{"formula": "Sn3InAg2", "sg": "No. 42", "xc": "TPSS", "remark": "doubtful: it includes the strain energy of another functional's geometry", "energy of mixing from AgIn2 and AgSn2 in the I4/mcm structure [meV/atom]": 0.920}